DFT results

* ZnPbAsSb in I212121, orthorhombic: DFT-r2SCAN density 6.548 g/cm³, mean distance to the nearest neighbour 2.591 Å, lattice constant a 6.164 Å, lattice constant b 6.165 Å, lattice constant c 12.53 Å, mean distance from Pb to its 4 nearest neighbours 2.828 Å
* YCoGe2 in Cmcm, orthorhombic, (001) surface, slab thickness = 6.1 Å: DFT-PBEsol density of states within about 0.2 eV of the Fermi level 0.673 states/eV per atom
* Ta2WMo8 in C2/m, monoclinic, (001) surface, slab thickness = 20.5 Å: DFT-PBEsol surface energy 3.6 J/m²
* Cd3HgS3Se in Cm, monoclinic, (010) surface, slab thickness = 6.3 Å: HSEsol electron affinity 3.9 eV
* Ni2PTe2 in P63/mmc, hexagonal, Pt_{Ni}, on 1 of 12 sublattice sites: vdW-DF2 (remark: doubtful: it includes the strain energy of another functional's geometry) substitution energy 0.0 eV
* RbFeO6I in P312, trigonal: CHGNet 0.3.0+D3(BJ) (machine-learned potential) (remark: without LO-TO splitting) highest zone-center phonon 647 cm⁻¹
* AgAuCuSn in P3m1, trigonal, (11-20) surface, slab thickness = 6.3 Å: DFT-PBEsol mean distance to the nearest neighbour 2.567 Å, distance between the film's outermost nuclei 4.318 Å, shortest distance between two atoms 2.539 Å
* LaCr6S8 in R-3, rhombohedral, P_{S} (3-fold site), on 1 of 16 sublattice sites: PBEsol+DMFT largest lasting moment of a d shell in the paramagnet 0.309 μB, largest instantaneous moment of a d shell 1.938 μB
* EuHBr in P4/nmm, tetragonal, Na_{Eu}, with 12.5% sodium: DFT-PBEsol lattice constant a 4.040 Å, lattice constant c 7.059 Å, mean distance from the doped site to its 4 nearest neighbours 2.458 Å, change in volume per atom -0.834 %
* Pt5Al in P4/mmm, tetragonal: DFT-HSE06 density of states within about 0.4 eV of the Fermi level 0.729 states/eV per atom
* TiAg2 in P6/mmm, hexagonal, (10-11) surface, slab thickness = 11.1 Å: rev-vdW-DF2 density of states within about 0.2 eV of the Fermi level 0.942 states/eV per atom
* Pd3Ni7 in C2/m, monoclinic: DFT-PBEsol lattice constant a 13.01 Å, lattice constant b 3.619 Å, lattice constant c 5.100 Å, density 10.31 g/cm³, mean distance to the nearest neighbour 2.508 Å, β of the conventional cell 101.8 °